First-principles data

Formula; Symmetry; Theory; Bulk modulus B0 [GPa]
ordered Si₁.₅Ge₀.₅N₂O; P1; MACE-MPA-0+D3(BJ) (machine-learned potential); 98